CsKTaCl6 [I-4m2] was studied in MS2, where its energy of mixing from Cs2TaCl6 and K2TaCl6 in the Fm-3m structure equals 6.341 meV/atom.